## BeZnSeTe (space group #160), -3% (0001) biaxial strain
DFT-PBEsol results
stiffness matrix element C33: 144.4 GPa
stiffness matrix element C44: 28.68 GPa
ΔE vs. the undeformed cell: 19.05 meV/atom
average in-plane stress (tensile positive): -4.469 GPa
isotropic Poisson ratio (VRH): 0.296
polycrystalline longitudinal elastic wave velocity v_l: 4.729 km/s

## tetragonal PbTiO3, at 10 gigapascals
WC results
remark: doubtful
electron band mass: 0.67 m_0

## Nb2CN (space group #187)
DFT-PBE results
remark: doubtful: it includes the strain energy of another functional's geometry
formation enthalpy: -0.9 eV atom⁻¹

## GaAlP2 (space group P3m1)
DFT-PBEsol results
bulk modulus: 86 GPa